DFT results

Ba2TiO4 (space group Fmm2); r2SCAN; bulk elastic modulus: 95 GPa
HfS₅Y₂ (space group #62); r2SCAN+rVV10; bulk elastic modulus: 95 GPa
Pt5Au3Al (space group C2/m); r2SCAN; bulk elastic modulus: 206 GPa
Cu₂Mg₈S₉ (space group #162); r2SCAN+rVV10; bulk elastic modulus: 82 GPa
ordered Hg₀.₂₅Zn₀.₇₅Te (space group #215); r2SCAN; bulk elastic modulus: 47 GPa
C₆Hf₇Ta₂Te₃ (space group #193); r2SCAN; bulk elastic modulus: 182 GPa
Ga₅V₂ (space group #127); r2SCAN+rVV10; bulk elastic modulus: 111 GPa
C₃F₆N₃Th₂Y₇ (space group #156); r2SCAN; bulk elastic modulus: 133 GPa
InS₂Ti (space group #166); r2SCAN; bulk elastic modulus: 47 GPa
As₂Cs₂NiTa (space group #115); r2SCAN+rVV10; bulk elastic modulus: 17 GPa
Ta8Pt2C7 (space group P-3m1); PBEsol; bulk elastic modulus: 308 GPa
ordered W₀.₅Mo₀.₅O₃ (space group #4); r2SCAN; bulk elastic modulus: 36 GPa